Calculated properties

We ran binary-encounter-Bethe (BEB) theory on G0W0 levels//ωB97X-D3(BJ) on gaseous BMe(OMe)2 (name: dimethoxy(methyl)borane) (remark: not checked against measurements) and found that its σ_ion (total, electron impact, 100 eV) is 14.1 Å², its σ_ion (total, electron impact, 200 eV) is 11.5 Å², its σ_ion (total, electron impact, 500 eV) is 6.89 Å² and its σ_ion (total, electron impact, 1000 eV) is 4.21 Å².

We ran r2SCAN+rVV10//rev-vdW-DF2 on Cl transfer to the surface (AlCl3* → AlCl2* + Cl*) on the Al-terminated Al3Ta(110) slab with a preadsorbed I layer of 5.7 atoms nm⁻² (slab area 1.4 × 10⁻¹⁴ cm² per cell) (remark: the same calculation in rev-vdW-DF2 missed its lab check on clean surfaces' barriers) and found that its E_a from the adsorbed reactant is 0.59 eV.

We ran r2SCAN on HSE06 geometries on the V_P-Si_In complex in zincblende InP [F-43m] (charge +1, spin 1/2, about Cs symmetry, nucleus: In with 4 P at 2.54 to 2.60 Å, 4.02 Å from the atom with the most spin) and found that its local spin population from Voronoi analysis is 0.026 electrons.

We ran LAK with a full core hole on r2SCAN geometries on an O atom (neighbours Zn at 2.01 Å (which has 4 O), In at 2.04 Å (6 O), Zn at 2.07 Å (4 O), In at 2.11 Å (6 O)) in amorphous In-Zn oxide (In:Zn = 5:1) (defect-free, quenched sample 6, 1 eV broadening, energy scale calibrated to ZnO's measured peak) (remark: such values missed their lab check; a learned potential made the glass) and found that its O K-edge absorption threshold (taken at a cross-section of 0.25 Mb) is 531.79 eV, its O K-edge XAS centroid (528–548 eV) is 538.44 eV, its location of the 1st of 3 maxima in the O K-edge absorption cross-section is 533.4 eV, its O K-edge absorption peak energy (2nd of 3 peaks) is 535.9 eV and its O K-edge absorption peak energy (3rd of 3 peaks) is 539.3 eV.

We ran rev-vdW-DF2 on the band of the C-O stretch of O bonded to C and two W (the lower in wavenumber of 2 such; one mode per cell) at the reacting site after the step Mo(CO)6 → Mo(CO)5* + CO* on clean W(110) surface (computational cell 1.1 nm² in area) (remark: the product may have lower forms) and found that its ⟨d⟩ of the stretching bonds is 1.403 Å.

When Cd_Ga in beta-Ga2O3 [C2/m] (charge +1, spin 1, on the Ga site with 6 O at a mean 2.00 Å, about Cs symmetry, nucleus: Ga with 4 O at 1.82 to 1.88 Å, 1.88 Å from the atom with the most spin, mean of 2 alike) is calculated with r2SCAN on HSE06 geometries (remark: the isotropic part lacks core polarization; in a test radical the isotropic part was over 25% off the all-electron value), the ⁶⁹Ga isotropic hyperfine coupling is -28.0 MHz and the anisotropic part (A∥ − a_iso)/2 of the ⁶⁹Ga hyperfine interaction is 0.68 MHz.

We ran DFT-HSE06 on interstitial H at the Σ3 (111)[1-10] symmetric tilt grain boundary in diamond-cubic Si (charge +1, one solute atom per 1.16 nm²) (remark: not checked against measurements; no finite-size charge correction) and found that its solute trapping energy at the most stable trap site relative to an interstitial site in bulk Si, negative if trapped is -0.07 eV.

We ran transition-state theory with Eckart tunneling on PBE0-D3(BJ)//ωB97X-D3(BJ) on the protonolysis reaction GaH(C2H5)2(g) + H2(g) → GaH2(C2H5)(g) + C2H6(g) (remark: the same calculation in ωB97M-V missed its lab check on rates) and found that its common logarithm of the high-pressure limiting rate coefficient in cm³ molecule⁻¹ s⁻¹ at 100 °C is -27.4, its common logarithm of the high-pressure limiting rate coefficient in cm³ molecule⁻¹ s⁻¹ at 200 °C is -24.3, its common logarithm of the high-pressure limiting rate coefficient in cm³ molecule⁻¹ s⁻¹ at 300 °C is -22.3 and its common logarithm of the high-pressure limiting rate coefficient in cm³ molecule⁻¹ s⁻¹ at 400 °C is -20.8.

We ran rev-vdW-DF2 on N2H4* on Rh(111) with C5H5 preadsorbed at 1.9 nm⁻² (slab area 1.57 × 10⁻¹⁴ cm² per cell) and found that its shortest adsorbate-to-substrate N–Rh bond distance is 2.11 Å, its adsorbate N–H bond length is 1.03 Å and its N–N bond distance in the adsorbate is 1.46 Å.

When CH3CH2OH* → CH3CHOH* + H* on Mo(110) precovered with 10.7 O/nm² (slab area 1.12 × 10⁻¹⁴ cm² per cell) is calculated with optB88-vdW//rev-vdW-DF2 (remark: not checked against measurements; the layer rearranges into a lower form than its reference; the layer has a lower arrangement that the search missed), the ΔE_rxn (species adsorbed separately) is 0.24 eV.

We ran r2SCAN with half a core hole on an O atom (neighbours Ga at 1.88 Å (which has 4 O), Ga at 1.94 Å (4 O), Zn at 2.11 Å (4 O), Zn at 2.12 Å (4 O)) in amorphous Ga-Zn oxide (Ga:Zn = 1:1) (defect-free, quenched sample 4, 1 eV broadening, energy scale calibrated to ZnO's measured peak) (remark: not checked against measurements; a learned potential made the glass) and found that its cross-section at the top of the only O K-edge NEXAFS peak is 1.39 Mb.

When Cu_Al in rhombohedral perovskite LaAlO3 (N↑ − N↓ equivalent to 2 μB at q = 0 and 1 μB at q = -1) is calculated with DD-r2SCAN (remark: such values missed their lab check), the energy released on relaxing charge state 0 from the equilibrium geometry of charge state -1 to its own is 1.08 eV, the Huang–Rhys factor in charge state 0, starting from the geometry of charge state -1 is 23, the effective harmonic phonon energy of the q = 0 potential energy curve in the 0/-1 configuration coordinate diagram is 40 meV, the energy released on relaxing charge state -1 from the equilibrium geometry of charge state 0 to its own is 1.16 eV, the Huang–Rhys factor in charge state -1, starting from the geometry of charge state 0 is 25 and the effective harmonic phonon energy of the q = -1 potential energy curve in the 0/-1 configuration coordinate diagram is 40 meV.

We ran HSE06 on r2SCAN geometries on an O atom (bonded to 4 In; 3.81 Å from the defect) at an O vacancy holding one H (charge -1; as H on metal; the missing O was bonded to 2 In and 1 Ga; nearest metals Ga at 1.6 Å, In at 1.9 Å, In at 2.4 Å, In at 3.1 Å and Ga at 3.1 Å) in amorphous In-Ga-O with In:Ga = 2:1 (remark: such values missed their lab check; a learned potential made the glass; metals trap two of the electrons, and in HSE06 such forms are almost never as stable as charge +1) and found that its C_Q(¹⁷O) is 1.87 MHz.

When Nb_Al in α-Al2O3 (N↑ − N↓ equivalent to 2 μB at q = 0 and 3 μB at q = -1) is calculated with DFT-r2SCAN (remark: this method missed its lab check), the E(0/-) - E_VBM is 5.38 eV and the E_CBM - E(0/-) is 1.77 eV.

When HfS2 (P-3m1) with As on 2.08% of the S sites (6.2×10²⁰ cm⁻³) (bulk layered crystal, periodic array of neutral dopants, at the undoped r2SCAN+rVV10 lattice, no spin-orbit coupling) is calculated with r2SCAN on r2SCAN+rVV10 geometries (remark: not checked against measurements; the valence band edge is ill-defined), the calculated band-centre energy of the second-lowest minority-spin gap-state band, referenced to the VBM is 0.63 eV, the calculated bottom of the second-lowest minority-spin impurity band in the gap above the valence band edge is 0.56 eV, the calculated E_max of the second-lowest minority-spin gap-state band above the VB edge is 0.69 eV, the filling of the second-lowest minority-spin dopant-induced band in the gap is 0.0 %, the As site projection of the second-lowest impurity band in the minority-spin gap is 33 % and the contribution from atoms neighbouring the As impurity to the second-lowest-lying minority-spin defect band in the gap is 21 %.

When an O atom (bonded to 1 Ga and 3 Zn; 2.76 Å from the defect) at an O vacancy (charge +2; the missing O was bonded to 1 Ga and 2 Zn; nearest metals Zn at 2.1 Å, Zn at 2.3 Å, Ga at 2.9 Å, Zn at 3.1 Å and Zn at 3.2 Å) in a-InGaZnO (In:Ga:Zn = 1:1:4) is calculated with DFT-r2SCAN (remark: not checked against measurements; a learned potential made the glass; without the cell's charged background, about 0.2 eV higher per unit of positive charge; with the core hole its sign may differ), the O 1s XPS binding energy shift (initial-state approximation) referenced to the mean of all O sites in the defect-free film is 0.38 eV and the initial-state ΔBE(O 1s) vs. the same atom without the defect is 0.25 eV.

We ran ωB97M-V//ωB97X-D3(BJ) on loss of the hfac ligand from gas-phase SiCl3(hfac) to give SiCl3 (hfac: hexafluoroacetylacetonato) (remark: not checked against measurements) and found that its energy required to break the bond at T = 0 K is 4.29 eV.

We ran LC-ωPBE-D3(BJ)/SMD//B3LYP-D4 on neutral aqueous hydrolysis of GaCl2(H2O)–AsH2 (a cluster mimicking GaAs) at the Ga–As bond (3 extra explicit H2O, pure water, hydrolysis reaction) (remark: this method missed its lab check; in ωB97M-V/SMD it lies below a neighboring minimum, so is no barrier from that side; includes the metal's uptake of water; the metal may hold too few waters) and found that its relative free energy of TS2 at 25 °C (Ga-As cleavage, separated reactants taken as zero) is 21.5 kJ mol⁻¹.

When Ge-Ge bond cleavage in GeH2(GeH3)-GeH3 (a cluster model of germanium) by HF2⁻ in aqueous solution (microsolvated by 4 additional H2O, c(etchant) = 1 mol/L, direct path without an adduct) is calculated with PBE0-D3(BJ)/SMD//B3LYP-D4 (remark: this method missed its lab check; a structure keeps a stray imaginary mode), the Gibbs energy ΔG of the post-reactive complex relative to the reactants at infinite separation (25 °C) is 50.4 kJ mol⁻¹.

When Au_i in rhombohedral Bi2Se3 is calculated with r2SCAN+rVV10, the net atomic charge of Au from Bader analysis, defect charge state +1 is -0.04 e.

When AlN(0001), with three F for every four top Al atoms, after replacing 6.0 N per nm² by 3 F each (1.00 nm² cell) is calculated with r2SCAN+rVV10 (remark: a rebuilt layer, which a real surface needn't reach; the polar slab has an unscreened field), the Q_Bader (mean, before modification) of surface Al that ends up bonded to 2 added F is 2.52 e, the average Bader charge on surface Al atoms with 2 added F, after surface modification is 2.57 e, the mean interatomic distance prior to modification along the retained back-bonds to F and N neighbours, for surface Al later bound to 2 newly introduced F is 1.930 Å and the post-modification mean length of intact back-bonds to F and N at surface Al sites with 2 added F is 1.895 Å.

We ran rev-vdW-DF2 on atomic N adsorbed on Al-terminated Al3Ti(110) precovered with 10.7 N per nm² (slab area 1.4 × 10⁻¹⁴ cm² per cell) (remark: the surface itself rearranges) and found that its net Bader charge of the adsorbate is -2.14 e, its adsorption-induced work function change is 0.04 eV and its highest harmonic vibrational frequency of the adsorbate is 605 cm^-1.

We ran rev-vdW-DF2 on the reaction Al(acac)I* → Al(acac)* + I* on Al-terminated Ni2Al3(10-11) (acac: acetylacetonate) (remark: this method missed its lab check; the saddle is mainly another motion than the bond's breaking) and found that its E_a from the adsorbed reactant is 0.44 eV.

We ran RPBE on a 2-atom Zn cluster on bare cubic TaN(100), distorted (lowest form found, unreacted with the surface) (remark: the same calculation in r2SCAN+rVV10 missed its lab check; a soft, vacancy-free slab, unlike the real crystal) and found that its cluster binding energy per atom vs. separated adatoms on the surface (positive = bound) is 0.11 eV, its dissociation energy for loss of one atom as an isolated adatom is 0.21 eV, its formation energy per atom with respect to bulk metal is 0.48 eV and its cluster binding energy per atom with respect to atoms in vacuum (> 0 if bound) is 0.26 eV.